orthorhombic K₃RbI₄ (space group Cmmm, no. 65)
functional: LDA
hole conductivity effective mass (directional harmonic mean): 1.012 m_e

rhombohedral Pt₃Se₂ (space group R32, no. 155)
functional: r2SCAN
mean atomic volume: 18.8 Å^3/atom

rhombohedral Nb₂InC (space group R3m, no. 160)
functional: r2SCAN
bulk resistivity at room temperature: 23.2 μΩ-cm

triclinic Co₄As₂P₂SeS₃ (space group P1, no. 1)
functional: PBE0-1/3
speed of sound (shear waves, polycrystal): 4.641 km s⁻¹
Debye characteristic temperature from elastic data: 630.0 K

Ga2Se3 (space group Cmc21)
functional: r²SCAN+D3(BJ)
formation enthalpy: -0.62 eV/atom
measured: Ga2Se3 (phase not stated): formation enthalpy -406 kJ/mol, or -0.841 eV/atom (298 K, emf cell)

hexagonal BP (space group P-6m2, no. 187), -3% uniaxial strain along [1-100], other dimensions held
functional: r²SCAN+rVV10
min. optical phonon freq. at Γ (imag. as negative): 38.68 cm^-1

monoclinic Sn₃Ge₅ (space group Cm, no. 8), +3% biaxial strain in the (001) plane, other dimensions held
functional: PBEsol
electronic DOS in a window of about ±0.2 eV centered on the Fermi energy: 0.089 states/eV per atom
strain energy per atom: 18.47 meV per atom
average of the two in-plane principal stresses (tension taken as positive): 3.395 GPa

rhombohedral Cd₅S₃SeTe (space group R3m, no. 160)
functional: HSE06
calculated minimum vertical band gap: 0.663 eV